Calculations on AgZnVO4 (space group I-4) with PBEsol yield an electron effective mass of 1.35 electron masses.

Calculations on Ga3AlTe10 (space group P1, No. 1) with rVV10 (remark: doubtful: it relaxed to a cell whose proportions differ from the given one's by over 8%) yield an electron effective mass of 0.44 electron masses.

Calculations on Ga2AlInP3As (space group Pm, No. 6) with MS2 yield an electron effective mass of 0.12 electron masses.

With LDA, we obtain for Cd2Zn6SeTe7 (space group Pmm2, No. 25) an electron effective mass of 0.06 electron masses.